Calculated properties

As measured, ZnSiAs2 (I-42d) has an electron mobility of 40 cm²/(V s) (1e+09 carriers per cm³, 298 K, n-type, non-stoichiometric). Within AMSET without the carriers' screening of phonons (r2SCAN's bands fitted to HSE06's, with spin-orbit coupling), chalcopyrite ZnSiAs2 is found to have an AMSET-calculated electron mobility μ_e at 300 K of 543 cm²/Vs, an AMSET-calculated power factor (PF) at 300 K, maximised over electron concentration of 34.8 μW/(cm K²), a S (AMSET, n_e = 10¹⁹ cm⁻³, T = 300 K) of -280 μV/K, a zT_max (n-type, 300 K, assumed κ_lat) of 0.66, a second-best-axis μ_n at 300 K computed with AMSET of 624 cm²/Vs and a polar optical phonon scattering rate of electrons in the pure crystal at 300 K of 8.6 per ps.